The (001) surface plane of YCa8 [#139] (5.4 Å film) was studied in SevenNet-0 (machine-learned potential), where its surface energy γ equals 0.29 J m⁻².
The (11-20) surface of SrAgCu [P-6m2] (11.2 Å film) was studied in PET-OMAD-S (machine-learned potential), where its surface energy γ equals 0.79 J m⁻².
Within MACE-MPA-0 (machine-learned potential), the (110) surface plane of Sc4Te4Se [#12] (3.8 Å film) is found to have a surface energy γ of 0.51 J m⁻².
The (11-20) surface plane of Zn2BeTe3 [#156] (4.2 Å film) was studied in MACE-MPA-0 (machine-learned potential), where its surface energy γ equals 0.18 J m⁻².
The (100) surface plane of Rh2V [#62] (10.3 Å film) was studied in DFT-r2SCAN, where its surface energy γ equals 2.70 J m⁻².
The (001) surface of Pd6Au3In2Sb [Immm] (19.3 Å film) was studied in DFT (LDA) (remark: doubtful: it includes the strain energy of another functional's geometry), where its surface energy γ equals 1.65 J m⁻².
The (100) surface plane of Sn2Ga2In3 [#12] (5.1 Å film) was studied in DFT-PBEsol, where its surface energy γ equals 0.47 J m⁻².
Within PET-OMat-S (machine-learned potential), the (100) surface of SrZnIn2Sn [I4mm] (4.7 Å film) is found to have a surface energy γ of 0.47 J m⁻².
Within DFT-PBEsol, the (11-20) surface plane of NbTaC2 [#160] (6.2 Å film) is found to have a surface energy γ of 3.56 J m⁻².
The (010) surface plane of ZnCdMg2S4 [#8] (9.9 Å film) was studied in DFT-r2SCAN, where its surface energy γ equals 0.54 J m⁻².
The (100) surface of GaAl2PSb2 [Imm2] (8.4 Å film) was studied in DFT-HSE06, where its surface energy γ equals 0.61 J m⁻².
The (110) surface plane of ZnAu2Y3 [#123] (10.1 Å film) was studied in DFT-PBEsol, where its surface energy γ equals 1.12 J m⁻².